DFT results

We ran DD-PBE0 on Si self-diffusion along the Σ9 (114)[1-10] symmetric tilt grain boundary in diamond-cubic Si (charge 0) (remark: not checked against measurements) and found that its vacancy formation energy Ev^f (Si) is 2.66 eV and its self-interstitial formation energy E_f^SIA of Si is 2.21 eV.
When the splitting of surface-bound IrF₆ into surface-bound IrF₅ and F on the Al/Ir-terminated (110) face of IrAl already carrying 2.9 CH₃CH(CH₂)CH₃ adsorbates per square nanometer (1.02 nm² cell) is calculated with rev-vdW-DF2 (remark: this method missed its lab check on clean surfaces' barriers; any barrier to entering the layer is left out), the saddle-point energy with respect to the gaseous reactant is -5.15 eV.
We ran vdW-DF2 on Si2H6 adsorbed on bare Cu(100) (coverage 0.99 per nm², reacted: split into 2 × SiH3 (on Cu), 1 Si-Si bond opened) (remark: the same calculation in r2SCAN+rVV10 missed its lab check; other products may be lower) and found that its reactive adsorption energy from the gas (negative if exothermic) is 0.01 eV.
When Ni(CH2CHCH2)Cp adsorbed on Ni/Si-terminated NiSi(111) precovered with 1.7 CH2CHCH2 per nm² (1.16 nm² cell) is calculated with rev-vdW-DF2 (remark: this method missed its lab check on clean surfaces; it binds differently on the clean surface), the change in adsorption energy relative to the clean surface (positive = weaker binding) is 0.06 eV.
When a Mn_Al center in aluminum nitride (AlN) (charge +1, spin 3/2, about Cs symmetry, nucleus: Al with 4 N at 1.87 to 1.95 Å, 3.08 Å from the atom with the most spin) is calculated with DD-PBE0 on HSE06 geometries, the e²qQ/h of ²⁷Al is 7.53 MHz and the N↑ − N↓ in the atom's Voronoi cell is 0.004 electrons.
When a Cu_Si center in zinc-blende SiGe (an ordered alloy, net spin 1 μB at charge -2 and 0 μB at charge -3) is calculated with HSE06 hybrid DFT, the generalised configuration coordinate offset ΔQ between the -2 and -3 charge states is 2.15 amu^½ Å and the largest shift in atomic position between the relaxed -2 and -3 charge states is 0.09 Å.
We ran rev-vdW-DF2 on the reaction Ru(CH2CHCHCH2)(PhEt)* → Ru(CH2CHCHCH)(PhEt)* + H* on Ru(0001) precovered with 3.8 NH per nm² (1.59 nm² cell, PhEt: ethylbenzene) (remark: this method missed its lab check on clean surfaces' barriers; a bond is so stretched that an adsorbate may be little more than its pieces) and found that its reaction barrier measured from the adsorbed reactant is 0.56 eV.
When a C atom (in C2H6N; bonded to 3 H and N; one of 2 alike) of the adsorbed product of the step SiMe3(NMe2) → SiMe3* + NMe2* on clean α-quartz SiO₂(0001), reconstructed with Si–O–Si bridges (coverage 0.70 per nm²) is calculated with r2SCAN ΔSCF on r2SCAN+rVV10 geometries (remark: its lab check passed, but had no case like this; the product may have lower forms), the C 1s BE (vs. E_vac of the adsorbate-free surface, one-point calibration to experiment) is 291.07 eV.
When an O atom (neighbours Zn at 2.04 Å (which has 4 O), In at 2.11 Å (5 O), In at 2.18 Å (6 O)) in a-In-Zn-O (cation ratio In:Zn = 2:1) (defect-free, quenched sample 4, 1 eV broadening, energy scale calibrated to ZnO's measured peak) is calculated with r2SCAN with a full core hole (remark: such values missed their lab check; a learned potential made the glass), the X-ray absorption onset E_onset at the O K edge (0.25 Mb criterion) is 530.98 eV, the centre of gravity of the oxygen K-edge X-ray absorption spectrum over 528–548 eV is 538.21 eV, the O K-edge XAS peak position (1st of 5 peaks) is 533.1 eV, the absorption peak position E_peak at the O K edge (peak 2 of 5) is 536.5 eV, the O K-edge absorption peak energy (3rd of 5 peaks) is 538.8 eV and the photon energy of the 4th of 5 absorption maxima at the oxygen K edge is 542.0 eV.
When the second transition state in the aqueous oxidation of the Si-Si bond of Si(OSiH3)(SiH3)(OH)-SiH3 (a cluster model of silicon with oxygen) by peracetic acid (3 further explicit waters, etchant at 1 mol/L, multistep oxidation; at this point: Si-O forms, Si-Si breaks and O-O breaks) is calculated with ωB97M-V/SMD//B3LYP-D4, the Wiberg bond index of the Si–Si bond to the leaving group is 0.73, the partial charge on the central Si from IAO population analysis is 1.19 e and the leaving Si atom charge (IAO) is 0.32 e.
When the (Sc_Hf + Al_Hf) complex in polar orthorhombic hafnium oxide [Pca2₁] (charge -1, spin 1/2, about C1 symmetry, nucleus: Hf with 7 O at 2.06 to 2.33 Å, 3.61 Å from the atom with the most spin) is calculated with PBEsol on HSE06 geometries (remark: this charge is never the stable one; the electron may be partly the host's own; the isotropic part lacks core polarization), the isotropic hyperfine coupling constant of ¹⁷⁷Hf is -4.31 MHz and the dipolar ¹⁷⁷Hf hyperfine coupling constant T (A∥ = a_iso + 2T) is 0.33 MHz.
We ran ωB97M-V//ωB97X-D3(BJ) on the gas-phase ligand exchange RhH2Cl + BH3 → RhH3 + BH2Cl (remark: not checked against measurements) and found that its heat of reaction ΔH at 298 K is -61.8 kJ mol⁻¹, its Gibbs free energy of reaction at 100 °C and 1 bar is -61.7 kJ mol⁻¹, its Gibbs free energy of reaction at 200 °C and 1 bar is -61.5 kJ mol⁻¹, its Gibbs free energy of reaction at 300 °C and 1 bar is -61.3 kJ mol⁻¹ and its Gibbs free energy of reaction at 400 °C and 1 bar is -61.1 kJ mol⁻¹.